Simulation summary

crystal	space group	functional	remark	effective mass of electrons [m_0]
Mg3Cd5O8	Pm	LDA	doubtful: the gap is so narrow that the bands may be inverted	0.13